When one K atom on free-standing monolayer 1H-MoS2 with O in place of both S atoms of one column (where it lands) is calculated with r²SCAN+rVV10 (remark: the spin state depends on the k-mesh), the Hirshfeld-partitioned spin magnetization on K is 0.00 μB and the total spin moment M_tot is 1 μB.